According to MACE-MPA-0 (machine-learned potential), MgY3N in Pm-3m, no. 221 (remark: without LO-TO splitting) has a top optical phonon of 272 cm-1.
According to r2SCAN meta-GGA, BaSrSn2N4 in I-4 (remark: without LO-TO splitting) has a top optical phonon of 676 cm-1.
According to MACE-MPA-0 (machine-learned potential), CaRu2C2 in Fddd (remark: without LO-TO splitting) has a top optical phonon of 716 cm-1.
At the DFT (PBEsol) level, AgCu2SbTe4 in I-42m, no. 121 (remark: without LO-TO splitting) shows a top optical phonon of 185 cm-1.